Task: estimate the DFT (r2SCAN) result for Mo segregant at the N-terminated Ru(0001)/TiN(111) coincidence interface (one solute atom per 1.01 nm², matched at 16:13 surface cells, rotated by 13.9°, TiN strained by 0.3% and 0.3%) (remark: not checked against measurements; an idealized interface, with no sites tried inside the TiN).
Answer: surface segregation energy E_seg^surf relative to substitution in bulk Ru, solute on the Ru fracture surface (negative if bound) -0.41 eV

Task: estimate the DFT (r2SCAN) result for Mg at the (10-11)[1-210] symmetric tilt grain boundary of hcp Ru (one solute atom per 0.66 nm²) (remark: not checked against measurements).
Answer: energy change on moving the solute from a substitutional site in bulk Ru to the free-surface site where cleavage leaves it -1.52 eV

Q: What does DFT (r2SCAN) give for molybdenum at the coincidence interface joining Ru(0001) to β-Si3N4(0001) (one solute atom per 1.58 nm², matched at 25:3 surface cells, rotated by 30°, Si3N4 strained by 2.6% and 2.6%) (remark: not checked against measurements; an idealized interface, with no sites tried inside the Si3N4; may not be fully relaxed; includes a transfer of charge that parted faces wouldn't have)?
A: The ΔE_seg (free surface) for a solute moving from a bulk Ru substitutional site onto the Si3N4 fracture surface, negative if bound is 1.96 eV.